Computed values

Formula	Space group	Case	Functional	Result
trigonal CaMo$_{3}$P	#164	-	r2SCAN	ΔE$_{f}$ -0.47 eV atom⁻¹
rhombohedral HMnTi	#146	double counting: fixed, bands: r2scan, kelvin: 600	r2SCAN+DMFT at 600 K with a fixed double counting	share of the density of states projected onto magnetic ions at the poorer gap edge in dynamical mean-field theory (0 if there is no gap or a wide band sets it) 0.00 %
orthorhombic Ge$_{3}$Ta$_{2}$Zr	#62	-	r2SCAN	ΔE$_{f}$ -0.30 eV atom⁻¹
Na2IrSiO6	P21/c	-	HSE06	calculated minimum direct band gap 1.51 eV; calculated density 6.29 g/cm3; formation energy ΔE$_{cp}$ relative to the most competing phases 227 meV per atom